First-principles data

| Crystal | Symmetry | Case | Functional | Remark | Result |
|---|---|---|---|---|---|
| a-GaZnO (Ga:Zn = 2:1) | - | O atom (bonded to 3 Ga; 2.68 Å from the defect) at interstitial H (charge -1; as a hydroxyl; nearest metals Ga at 2.5 Å, Zn at 2.5 Å, Ga at 2.5 Å, Ga at 2.7 Å and Ga at 2.8 Å) | r²SCAN | not checked against measurements; a learned potential made the glass; metals trap two of the electrons; without the cell's charged background, about 0.2 eV higher per unit of positive charge; with the core hole its sign may differ | O 1s binding energy shift in the initial-state approximation, relative to the O mean in the pristine film 0.06 eV; initial-state ΔBE(O 1s) vs. the same atom without the defect -0.02 eV |
| clean (-111)-oriented slab of monoclinic ZrO2 | - | ligand transfer O* + CF4 → O-CF3* + F*, which hands F to a top Zr atom (originally bonded to 6 O), simulation cell with a 1.33 nm² cross-section parallel to the surface | r²SCAN+rVV10 | - | F-Zr separation at the saddle point (bond formed in the reaction) 2.10 Å; C-O separation at the saddle point (bond formed in the reaction) 2.01 Å; r(C-F) at the TS, bond broken 1.87 Å; lower bound for the TS imaginary mode (magnitude) 380 cm⁻¹ |
| Ta(110) (clean surface) | - | ordered monolayer of the phosphonic acid C8H19O3P (R-PO(OH)2 → RPO3* + H2, R = octyl), Γ = 3.72 molecules nm⁻², 2/cell | rev-vdW-DF2 | this kind of calculation missed its lab check | SAM thickness (uncoated surface's top atom to molecules' top atom, H atoms excluded) 9.5 Å |
| Li/B co-doped zinc-blende ZnO (4.17% Li and 4.17% B, as fractions of cation sites) | - | fully relaxed, single Zn44Li2B2O48 SQS | r²SCAN | the same calculation in HSE06 missed its lab check | calculated Eg (counting any defect levels) 1.21 eV |
| wurtzite AlN | P63mc | Pt on Al's site, charge +1, spin 1, about C3v symmetry, nucleus: Al with 4 N at 1.87 to 1.91 Å, 2.99 Å from the atom with the most spin, mean of 3 alike | DD-PBE0 on HSE06 geometries | the isotropic part lacks core polarization | ²⁷Al isotropic hyperfine coupling constant -4.14 MHz; axial part b of the aluminum-27 hyperfine interaction (A∥ = A_iso + 2b) 0.41 MHz |
| HfO2(-111) (monoclinic, hydroxylated, 2.3 terminal OH nm⁻² + 2.3 bridging OH nm⁻²) | - | Ti atom (bonded to 4 F, and to 2 O of the surface) of intact adsorbed TiF4, areal coverage of 0.76 per square nanometer | r²SCAN ΔSCF on r²SCAN+rVV10 geometries | its lab check passed, but had no case like this; its calibration, in a metal, may not carry over; less sure, as electrons probably drifted into a level that the hole pulls down; less sure for a transition metal in a compound | Ti 2p3/2 BE (vs. E_vac of the adsorbate-free surface, one-point calibration to experiment) 464.24 eV |
| subsurface interstitial F under the Ru/Si-terminated CsCl-type RuSi(110) surface | - | the most weakly bound atom of an adsorbed layer of 9.6 F atoms/nm² (7 per cell), with the others left on the surface, most stable site 2.15 to 4.3 Å deep | rev-vdW-DF2 | - | lowest of the three F normal-mode frequencies in a rigid host 261 cm⁻¹; F local vibrational mode (LVM) frequency, middle of three, host frozen 284 cm⁻¹; largest of the three fluorine vibration frequencies in the rigid-lattice approximation 558 cm⁻¹ |
| OsSi | Pm-3m | suspended 0.44 nm diameter [111]-oriented nanowire, 6 atoms per unit cell, composition Os3Si3 | PBEsol on rescaled r²SCAN geometries | - | density of states at the Fermi level 1.29 states/(eV atom) |
| cyclo[C(CH3)(SiI3)CHCHCHCH]* → (MeCp)* + SiI3* on the Sc/Si-terminated ScSi(010) surface (c < a < b setting) | - | - | harmonic transition-state theory on RPBE//rev-vdW-DF2 | it probably has a faster way to split; only an estimate, as no saddle converged; a reactant or product has no intact minimum | log10 of the site-normalized backward rate constant in s⁻¹ at unit coverages, 300 °C -13.9 |
| (101)-oriented alpha-cristobalite SiO2 with 4.9 Q3 Si-OH surface sites per nm² | - | band of the O-H stretch of weakly hydrogen-bonded OH bonded to Si (the higher in wavenumber of 2 such; 2 modes per cell) at the reacting site after the step Sn-O-H* + HfCl4 → Sn-O-HfCl3* + HCl (earlier: SnCl4 binds at O-H and loses Cl as HCl, then H2O replaces the grafted group's Cl with OH, releasing HCl (three times)), cell covering 1.6 square nanometres | rev-vdW-DF2 | the product may have lower forms | mean bond length ⟨r⟩ of the stretching bonds 0.977 Å |
| SiF adsorbed on Si-terminated tetragonal WSi2(112) precovered with 4.8 Cl per nm² | - | 1.24 nm² cell | rev-vdW-DF2 | - | net adsorbate charge (Bader partitioning of the electron density) -0.12 e; change in surface work function after adsorption 0.03 eV; highest-frequency harmonic mode of the adsorbate 838 cm⁻¹ |
| bare Al(111) | - | band of the skeletal bend at CH bonded to Al and two C (mixed with the skeletal bend at CH bonded to two C; one mode per cell) at the reacting site after the step RuCp2 → Ru(C5H5)* + C5H5*, 1.1 nm² cell | r²SCAN+rVV10 | such values missed their lab check in r2SCAN+rVV10; the product may have lower forms | harmonic wavenumber 583 cm⁻¹; harmonic wavenumber with deuterium substituted for hydrogen 523 cm⁻¹ |
| shorted metal-ferroelectric-metal structure of Pca2_1 Hf0.5Zr0.5O2(001) with Ti-terminated TiN(111) as top and bottom electrodes | - | 8 cation planes, ordered alloy model, TiN in the rock-salt structure strained to fit the film, abrupt interfaces with a single polar domain, P counted from cubic fluorite, 1/6 O taken out for each outermost cation at the top interface, polarized away from the top interface | r²SCAN+rVV10 | not checked against measurements; the film became distorted at an interface | internal electric field along the film normal (positive along the polarization) -3.0 MV/cm |
| amorphous In-Ga-Zn oxide (In:Ga:Zn = 3:1:2) | - | In atom (bonded to 6 O; to 5 O without the defect; 3.85 Å from the defect) at an O vacancy with one H 4.0 Å away (charge -1; as H on metal; the missing O was bonded to 2 In and 2 Zn; the metals nearest to the vacant site are In at 1.3 Å, In at 1.7 Å, In at 2.8 Å, Zn at 3.8 Å and Ga at 3.8 Å) | HSE06 on r²SCAN geometries | such values missed their lab check, which had only other elements; a learned potential made the glass; metals trap two of the electrons, and in HSE06 such forms are almost never as stable as charge +1 | indium-115 quadrupolar coupling C_Q 191 MHz |
| amorphous Al2O3 with 7.2 OH per nm² | - | band of the bend of OH bonded to two Al (the 4th highest in wavenumber of 4 such; one mode per cell) at the reacting site after the step O-H* + HfCl4 → O-HfCl3* + HCl, 1.1 nm² cell | r²SCAN+rVV10 | not checked against measurements; one small patch, and a learned potential made the glass; other bonds also changed, which the equation doesn't show; the product may have lower forms | absolute IR intensity A per cell (E-field perpendicular to the surface) 1.8 km/mol |
| pseudomorphic Al0.25Ga0.75N on GaN(0001) | - | Ga atom (bonded to 3 N at 1.94 Å; 2.0 Å from the defect's centre; 6.1 Å into the Al0.25Ga0.75N from the interface at the N face (000-1) of GaN) at an N vacancy (charge +1; 6.1 Å into the Al0.25Ga0.75N from the interface at the Ga face (0001) of GaN) in a stack | PBEsol ΔSCF on HSE06 geometries | atoms' shifts narrowly missed their lab check; one small model of the interface; the alloy is an ordered stand-in; includes this model's interface dipole | EB(Ga 2p) − ⟨EB⟩(Ga 2p inside defect-free GaN) 0.56 eV; Ga 2p ΔBE (initial-state part, ref. mean BE inside GaN without the defect) 0.93 eV; core-hole relaxation part of the Ga 2p chemical shift with respect to the mean line inside the defect-free GaN -0.37 eV |
| single Mo atom adsorbed on the Pt(111) surface at 1/4 ML S coverage | - | - | transition-state theory on PBEsol | not checked against measurements; the adatom is metastable, as it's lower once it enters or rearranges the surface; it has partly or wholly broken a bond of the surface; the added element's arrangement is assumed; the prefactor is assumed, and may be tenfold off | Γ_hop per path in the easiest direction at 25 °C 330 s⁻¹; Γ_hop per path in the easiest direction at 100 °C 48000 s⁻¹; Γ_hop per path in the easiest direction at 250 °C 1.5e+07 s⁻¹; Γ_hop per path in the easiest direction at 400 °C 3.9e+08 s⁻¹ |
| H-covered Ge(111) with one adatom bound to each topmost Ge | - | etch step (*Ge)GeH2Cl + HF(g) + H2O(g) → *GeH + GeH2ClF(g) + H2O(g) (HF breaking the last Ge-Ge back bond, with H2O as the proton's relay), computational cell spanning 1.25 nm² in the surface plane | HSE06-D3(BJ)//r²SCAN+rVV10 | r2SCAN+rVV10 missed its lab check on barriers; a barrierless path may exist | activation energy from the adsorbed state 1.66 eV; E(TS) − E(separated reactants) 0.90 eV; transition-state energy relative to the adsorbed products 1.15 eV |
| Ag(111) (clean surface) | - | ordered monolayer of the amine C18H39N (R-NH2 → RNH2*, R = octadecyl) | rev-vdW-DF2 | this kind of calculation missed its lab check; at one density or more, not every molecule is bonded to the surface | most stable coverage by energy per molecule (among 3.97, 4.63 and 5.56) 5.56 molecules/nm² |
| the reaction AlH2I* → AlHI* + H* on Al/Cu-terminated θ-CuAl2(101) | - | - | harmonic transition-state theory on r²SCAN+rVV10//rev-vdW-DF2 | the same calculation in rev-vdW-DF2 missed its lab check on barriers | log10 of the forward rate constant in s⁻¹ at 200 °C 12.1; log10 of the forward rate constant in s⁻¹ at 300 °C 12.3; log10 of the forward rate constant in s⁻¹ at 400 °C 12.4; log10 of the site-normalized backward rate constant in s⁻¹ at unit coverages, 300 °C 9.2; log10 γ at 300 °C, γ = reaction probability per gas-surface collision 0.0 |
| cubic diamond (C) | - | substitutional Au dopant, charge -2, spin 1/2, about Cs symmetry, nucleus: C with 3 C at 1.47 to 1.50 Å and 1 Au at 1.91 Å, 3.07 Å from the atom with the most spin, mean of 2 alike | HSE06 | - | smallest-magnitude principal value of the ¹³C hyperfine tensor -2.29 MHz; intermediate-magnitude principal value of the ¹³C hyperfine tensor -3.48 MHz; largest-magnitude principal value of the ¹³C hyperfine tensor 18.0 MHz; core-polarization correction to the ¹³C Fermi-contact hyperfine coupling -7.80 MHz |
| aqueous germanium–hydrogen bond oxidation in the GeH(SiH3)2–H cluster model of SiGe with HO2⁻ as the oxidizing agent | - | one-step oxidation, [etchant] = 1 M, 3 extra explicit H2O | ωB97M-V/SMD//B3LYP-D4 | this method missed its lab check; probably too high, as this functional overestimates saddles with a long O-O bond | electronic energy of the transition state relative to the separated reactants (Ge-O forms, H-O forms, Ge-H breaks, O-O breaks and H transfer) 85.8 kJ/mol |
| initial intermediate in aqueous-phase Sc–O bond breaking by HF2⁻ in the Sc(OH)2(H2O)–OSc(OH)2(H2O) cluster model of Sc2O3 | - | 3 further explicit waters, etchant at 1 mol/L, a path on which the metal first binds the new group; at this point: with the bond whole and a new group other than water on the metal | ωB97M-V/SMD//B3LYP-D4 | - | Wiberg bond order between the central Sc and the leaving O 0.42 |
| V_O in low-density a-InGaZnO4 (4.75 g/cm³) | - | - | HSE06 (relaxed in HSE06) | a learned potential made the glass; not checked against measurements | spread (σ) between samples of the long-range migration energy barrier from the most stable site, charge +2 0.16 eV |
| gas-phase oxidative addition of CH4 to Mo(C6H6)(CO)2 to form MoH(C6H6)(CH3)(CO)2 | - | - | transition-state theory with Eckart tunneling on PW6B95-D3(BJ)//ωB97X-D3(BJ) | the same calculation in ωB97M-V missed its lab check on rates; part of the path wasn't followed, so the barrier may be higher; may be far slower at low pressure | log10 k_HPL at 100 °C (k in cm³/molecule/s) -19.0; log10 k_HPL at 200 °C (k in cm³/molecule/s) -17.7; log10 k_HPL at 300 °C (k in cm³/molecule/s) -16.8; log10 k_HPL at 400 °C (k in cm³/molecule/s) -16.1 |
| hexagonal BN | - | Si-Si pair (Si_B–Si_B), at the measured lattice, charge +1, spin 1/2, about C1 symmetry, nucleus: Si with 4 N at 1.65 to 1.93 Å, part of the defect, 2.81 Å from the atom with the most spin | HSE06 | the isotropic part lacks core polarization | Si-29 contact hyperfine constant 2.72 MHz; ²⁹Si dipolar hyperfine coupling T (A∥ = a_iso + 2T) -0.74 MHz |
| •Si≡O3 defect near the interface of SiO2 on Si-strained Si0.75Ge0.25(110) | - | 4.3 Å into the amorphous SiO2 from interface 2, total charge 0, reaction: Si-H + NH3 → Si-NH2 + H2 | HSE06 | one path at one site in one model; an end point may not be fully relaxed; may include a change elsewhere in the stack; the path dips below its start; the path dips below its end; the reactants have a lower arrangement; not checked against measurements | total-energy change from initial to final state -0.58 eV |
| CH3CH2I adsorbed on Mo(110) precovered with 10.7 CO per nm² | - | 1.12 nm² cell | rev-vdW-DF2 | - | net adsorbate charge (Bader partitioning of the electron density) 0.28 e; change in surface work function after adsorption -1.01 eV; highest-frequency harmonic mode of the adsorbate 3126 cm⁻¹ |
| initially bare anatase TiO2(101), after adsorbing 7.8 HCl per nm² | - | 1.16 nm² cell | HSE06//r²SCAN+rVV10 | a rebuilt layer, which a real surface needn't reach | valence-band maximum (VBM) of the upper half-slab on the absolute vacuum scale -8.72 eV; LUMO level of the upper half of the slab relative to vacuum -5.58 eV |
| tetragonal GeO2 | - | Al-Al pair (Al_Ge–Al_Ge), charge 0, spin 1, about Cs symmetry, nucleus: Al with 6 O at 1.85 to 2.02 Å, part of the defect, 2.02 Å from the atom with the most spin | PBEsol on HSE06 geometries | not a gapped ground state in this method; the isotropic part lacks core polarization | ²⁷Al isotropic hyperfine coupling constant -6.31 MHz; axial part b of the aluminum-27 hyperfine interaction (A∥ = A_iso + 2b) 0.24 MHz |
| gas-phase reaction In(NMe2)3 + H2O → In(NMe2)2(OH) + HNMe2 | - | - | transition-state theory on ωB97M-V//PBE0-D3(BJ) | not checked against measurements; the saddle lies below the separated products; the reactants first form a complex; the barrier from the reactants' complex may be much higher; at the collision or kT/h limit | log10 k_eff (s⁻¹) per molecule at 100 Pa co-reactant pressure and 200 °C 7.0 |
| TaN | P-62m | Sn on Ta's site, the lowest of the inequivalent sites | r²SCAN | - | q_Bader(Sn) 0.77 e; μ(Sn) 0 μ_B; trace of the relaxation volume tensor 3.9 Å3; minimum Sn-N distance 2.22 Å |